Calculated properties

| Compound | System | Theory | Remark | Lowest temperature of the ALD window (scanned from 50 to 400 °C) [°C] |
|---|---|---|---|---|
| thermal atomic layer deposition of rhodium from [Rh(acac)(cod)] and O3 on the Rh(100) surface | doses: 10 Pa for 2 s then 100 Pa for 10 s, with 5 s purges, acac: acetylacetonate, cod: 1,5-cyclooctadiene | a mean-field microkinetic model on r2SCAN+rVV10//rev-vdW-DF2 (worse than guessing on published processes) | this model missed its lab check; the model has no sink for the precursor's carbon, so any that stays limits growth; saturation is unsure, as dense layers rebuild the surface | 175 |
| thermal ALD of NiSi on Ni/Si-terminated NiSi(010) (axes b < a < c) from NiCl2, then SiH2I2 | doses: 10 Pa for 2 s then 100 Pa for 10 s, with 5 s purges | a mean-field microkinetic model on rev-vdW-DF2 (worse than guessing on published processes) | this model missed its lab check; growth may be false or begin too cold, as the functionals may put it too far downhill; growth from the precursor alone may be false; some by-products' volatility is assumed; saturation is unsure, as dense layers rebuild the surface; rests on which adsorbates are assumed to crowd each other; the precursor would condense; the film may be impure; by-products leave only because the model's crowding weakens their binding; a dose's limit may be the assumed depth at some temperatures; near this end, growth may be false, as a reactant would probably just condense; near this end, growth that counts as self-limited may still rise with the dose | 250 |
| thermal ALD of MoSi2 by sequential MoF6 and then Si3H8 exposures on Mo/Si-terminated tetragonal-phase MoSi2(110) | doses: 10 Pa for 2 s then 100 Pa for 10 s, with 5 s purges | a mean-field microkinetic model on optB88-vdW//rev-vdW-DF2 (worse than guessing on published processes) | this model missed its lab check; some by-products' volatility is assumed; saturation is unsure, as dense layers rebuild the surface; the window has gaps; a dose's limit may be the assumed depth at some temperatures; near this end, the outcome rests on a by-product's vapour pressure, which is very unsure | 75 |